Calculated properties

A (010) slab of Cs2SrPb2Se4 (C2/m, no. 12) (8.6 Å thick film) was studied in HSE03, where its conduction band minimum below the vacuum level equals 2.26 eV.